Calculations on the (10-11) surface of Ta3IrAl2 (P6/mmm) with r2SCAN yield an E$_{surf}$ of 2.44 J/m².
Calculations on a (211)-oriented surface of calcium tin oxide Ca$_{6}$SnO$_{8}$ (Fm$\bar{3}$m) with r2SCAN (remark: on (211), nearest to Ca and O) yield a kinetic barrier to dissociation of surface-bound H$_{2}$ with the r2SCAN meta-GGA of 0.12 eV and an energy of the H$_{2}$ dissociation transition state with the r2SCAN functional of -0.11 eV.
Calculations on a (021)-oriented surface of Sc$_{23}$GdTe$_{12}$S$_{24}$ (Pmm2) with r2SCAN+rVV10 yield an E$_{surf}$ of 0.52 J/m².
Calculations on the titanium lead carbide Ti$_{9}$Pb$_{2}$C$_{6}$ (P$\bar{3}$1m) with r2SCAN yield a volume per atom of 14.1 A^3/atom.
With r2SCAN+rVV10, against HSE06's band edges, we obtain for arsenic replacing selenium (As$_\text{Se}$) in β-GeSe$_{2}$ an energy separation between the deepest defect level and the nearest band edge of 1.11 eV, a donor level below the CBM of 1.64 eV, an acceptor transition level relative to the valence band maximum of 1.32 eV, a classical carrier capture barrier ΔE$_{b}$ of 1.04 eV and an E$_{peak}$ of the acceptor emission of 1.06 eV.
With HSE06, we obtain for the strontium beryllium manganese fluoride Sr$_{7}$BeMn$_{16}$F$_{48}$ (P31m) a density of 3.62 g/cm3 and a decomposition energy ΔE$_{d}$ (compound minus competing phases) of 53 meV atom⁻¹.
With r2SCAN, we obtain for a (001)-oriented surface of Lu-Mg-Rh compound LuMg$_{2}$Rh$_{2}$ (I4/mmm) an E$_{surf}$ of 0.61 J/m².
With r2SCAN, we obtain for RuRhIn$_{2}$Ni$_{4}$O$_{12}$ (R3) a maximum local moment m$_{max}$ of 1.48 μ_B and an energy change from FM to the most stable non-FM ordering of -71 meV per magnetic atom.
Calculations on Ge$_{3}$Se$_{5}$ (P$\bar{3}$m1) with r2SCAN yield a calculated band-gap energy of 0.00 eV.
Calculations on the (131) surface of Na3ScIn2S6 (C2/m) (against: water) with HSE06, as a correction to r2SCAN yield an E$_{vac}$ − E$_{VBM}$ (HSE06) of 6.04 eV and a HSE06 electron affinity of 3.16 eV.
With r2SCAN+rVV10, we obtain for Ca$_{2}$SbN$_{3}$ (C2/m) a density of 5.09 g/cm3, a decomposition energy ΔE$_{d}$ (compound minus competing phases) of 20 meV atom⁻¹ and a cohesive energy of the solid of 4.34 eV per atom.
Calculations on the scandium ruthenium silicide Sc$_{3}$Ru$_{5}$Si (R$\bar{3}$m) with r2SCAN yield a calculated band-gap energy of 0.00 eV.
With r2SCAN+rVV10, we obtain for Sc$_{30}$FeGdTe$_{16}$Se$_{32}$ (Fmm2) a density of 4.78 g/cm3, a decomposition energy ΔE$_{d}$ (compound minus competing phases) of 51 meV atom⁻¹ and a cohesive energy of the solid of 4.99 eV per atom.
With r2SCAN+rVV10, we obtain for Cs$_{3}$SiB$_{11}$H$_{2}$ (C2/m) a formation energy per atom of -0.17 eV per atom.
Calculations on the (110) surface of Ca2Al2O5 (Pbam) with r2SCAN yield an E$_{surf}$ of 1.09 J/m².
Calculations on Ba$_{3}$Si$_{6}$O$_{12}$N$_{2}$ (P$\bar{3}$) with r2SCAN0 yield a formation energy per atom of -3.00 eV per atom.
With r2SCANh, we obtain for Ga$_{7}$In$_{6}$CuAg$_{14}$O$_{28}$ (P$\bar{3}$) a magnetic moment of 0.00 Bohr magnetons per atom.
Calculations on the hafnium titanium nitride Hf$_{3}$Ti$_{2}$N$_{6}$ (P6$_{3}$/mmc) with r2SCAN yield a density of 9.18 g/cm3, a cohesive energy of the solid of 6.99 eV per atom and an electronic density of states at the Fermi level N(E$_{F}$) of 0.135 per eV per atom.
Calculations on the hafnium molybdenum oxide Hf$_{3}$MoO$_{9}$ (P$\bar{1}$) with HSE06 yield a calculated lowest direct bandgap of 4.12 eV.
With HSE06, we obtain for arsenopyrite-type RuSbS a calculated lowest direct bandgap of 1.72 eV and a calculated E$_{g}$ (with SOC) of 1.49 eV.
Calculations on the (011) surface of Sr2Ag5Zn5 (Pmmm) with r2SCAN yield an E$_{surf}$ of 0.80 J/m².
With r2SCAN+rVV10, we obtain for a (11$\bar{1}$)-oriented surface of cesium lead selenide Cs$_{2}$PbSe$_{2}$ (P2$_{1}$/c) an IP of 3.23 eV.
Calculations on Y$_{14}$H$_{3}$O$_{14}$F$_{11}$ (R3) with r2SCAN yield a formation energy per atom of -3.84 eV per atom.
Calculations on Ca4HfN4 (P-1) with r2SCAN yield a formation energy per atom of -1.36 eV per atom.